Computed values

Crystal & Space group & Theory & Result & experiment \\
\hline
BeTi2O3 & P-62m & r2SCAN+U & density 4.33 g/cm³; energy above competing phases 218 meV/atom & - \\
(H3O)NO3 (hydronium nitrate) & #148 & r2SCAN+rVV10 & density 1.88 g/cm³; energy above competing phases 13 meV/atom; cohesive energy 3.63 eV/atom & (H3O)NO3 (solid, Pna21): density 1.764 g/cm³ (194 K) \\
PbY3Mn4Te20 & #25 & r2SCAN+rVV10 & density 6.09 g/cm³; energy above competing phases 68 meV/atom; cohesive energy 3.47 eV/atom; states at Fermi level 0.31 per eV per atom & - \\
Cu3GaS4 & #121 & r2SCAN & density 4.50 g/cm³; energy above competing phases 0 meV/atom; cohesive energy 3.80 eV/atom; states at Fermi level 0.73 per eV per atom & - \\
VF2 (vanadium(II) fluoride) & #59 & r2SCAN+U+rVV10 & density 4.11 g/cm³; energy above competing phases 178 meV/atom & VF2 (P42/mnm): density 3.96 g/cm³ (293 K) \\
2H-tungsten disulphide & #194 & r2SCAN+rVV10 & density 7.57 g/cm³; energy above competing phases -916 meV/atom; cohesive energy 5.77 eV/atom & density 7.5 g/cm³ (tungstenite, hexagonal, 283 K), cohesive energy 5.78 eV per atom \\
Ga4GeSiAs4 & Imm2 & r2SCAN+rVV10 & density 5.08 g/cm³; energy above competing phases 28 meV/atom; cohesive energy 3.65 eV/atom & - \\
thiospinel MnSc2S4 & - & r2SCAN & density 3.04 g/cm³; energy above competing phases -14 meV/atom; cohesive energy 5.20 eV/atom & density 3.03 g/cm³ (spinel) \\
K2Cu3(SeO3)4 & C2/m & r2SCAN+U & density 4.34 g/cm³; energy above competing phases 9 meV/atom & - \\
HfN (hafnium mononitride) & #194 & r2SCAN & density 13.75 g/cm³; energy above competing phases -61 meV/atom; cohesive energy 7.49 eV/atom; states at Fermi level 0.10 per eV per atom & HfN (Fm-3m): density 14 g/cm³; HfN (NaCl type, Fm-3m): cohesive energy 7.99 eV per atom \\
ScZr2B4N & R3m & r2SCAN & density 5.58 g/cm³; energy above competing phases 67 meV/atom; cohesive energy 6.89 eV/atom; states at Fermi level 0.10 per eV per atom & - \\
LiMg6ScO8 & Fm-3m & r2SCAN+rVV10 & density 3.59 g/cm³; energy above competing phases 27 meV/atom; cohesive energy 5.54 eV/atom & - \\
Li2PtGe2 & I41/amd & r2SCAN & density 7.41 g/cm³; energy above competing phases 8 meV/atom; cohesive energy 3.84 eV/atom; states at Fermi level 0.30 per eV per atom & - \\
ScMnCo2Si2 & P21/m & r2SCAN & density 5.73 g/cm³; energy above competing phases 34 meV/atom; cohesive energy 4.94 eV/atom; states at Fermi level 0.17 per eV per atom & - \\
Sr6BiS2ClF10 & #107 & r2SCAN+rVV10 & density 4.64 g/cm³; energy above competing phases 9 meV/atom; cohesive energy 5.13 eV/atom & - \\
Mg6P3N & #206 & r2SCAN & density 2.21 g/cm³; energy above competing phases 119 meV/atom; cohesive energy 3.26 eV/atom & - \\
OsIr7Al8 & #221 & PBEsol & density 13.64 g/cm³; energy above competing phases -4 meV/atom; states at Fermi level 0.11 per eV per atom & - \\
HgZnBe2S4 & #121 & r2SCAN & density 4.71 g/cm³; energy above competing phases 76 meV/atom; cohesive energy 3.50 eV/atom & - \\
Li2BaY2Sc2Te6 & #166 & r2SCAN & density 5.34 g/cm³; energy above competing phases 66 meV/atom; states at Fermi level 0.44 per eV per atom & - \\
CoFe2S3 & #44 & r2SCAN & density 3.98 g/cm³; energy above competing phases 38 meV/atom; cohesive energy 4.32 eV/atom & - \\
Lu2HfS5 & C2/m & r2SCAN+rVV10 & density 6.01 g/cm³; energy above competing phases 33 meV/atom; cohesive energy 6.01 eV/atom & - \\
Si3C4 & Pbam & r2SCAN+rVV10 & density 3.13 g/cm³; energy above competing phases 93 meV/atom; cohesive energy 6.65 eV/atom; states at Fermi level 0.02 per eV per atom & - \\
Al2BiSb2 & #156 & r2SCAN & density 5.43 g/cm³; energy above competing phases 28 meV/atom; cohesive energy 3.10 eV/atom; states at Fermi level 0.09 per eV per atom & - \\
Pd2Pt & #62 & optB86b-vdW & density 15.03 g/cm³; energy above competing phases 6 meV/atom; states at Fermi level 2.11 per eV per atom & - \\